{"formula": "C16H13BrO4", "sg": "P-1", "xc": "r²SCAN+rVV10", "effective mass mn* for electrons 20° away from [110] [m0]": 3.3, "effective mass mn* for electrons 21° away from [1−10] [m0]": 4.9}
{"formula": "strontium ruthenium germanide SrRuGe3", "sg": "I4mm, tetragonal", "xc": "r²SCAN", "absolute value of the nuclear quadrupole coupling constant of ruthenium [MHz]": 36.8, "Ru NQR frequency ν_NQR (highest line) [MHz]": 11.0}